Crystal, Case, Functional, Remark, Result
"hydroxylated α-cristobalite SiO2(101) (4.9 OH/nm², single silanols)", "etch step (*CH2)(*O)2SiF + HF(g) + NH3(g) → (*CH2)(*O)SiF2 + *OH + NH3(g) (HF breaking the Si-O back bond, with NH3 as the proton's relay; CH2 in place of one of the site's O neighbours), 1.63 nm² cell", r2SCAN+rVV10, -, d(Si–F) of the new bond in the product 1.61 Å; d(O–H) of the new bond in the product 0.97 Å
β-Si3N4(0001) surface with 6.0 NH2 groups and 6.0 NH groups per nm², "etch step (*N)2SiF2 + HF(g) + MeOH(g) → (*N)SiF3 + *NH + CH3OH(g) (HF breaking the Si-N back bond, with MeOH as the proton's relay; once the site has reacted with 1 HF; the site also has a dative bond to *NH2), 1.50 nm² cell", r2SCAN+rVV10, -, d(Si–F) of the new bond in the product 1.69 Å; d(N–H) of the new bond in the product 1.01 Å
F/Si(100)-(2×1) with F-Si-Si-F dimers, "etch step (*Si)SnF3 + F2(g) → *SiF + SnF4(g) (F2 breaking the last Sn-Si back bond; once the site has reacted with 2 F2; Sn in place of the reacting Si atom), 1.18 nm² cell", r2SCAN+rVV10, may include the relief of strain in an etched pit, d(Si–F) of the new bond in the product 1.61 Å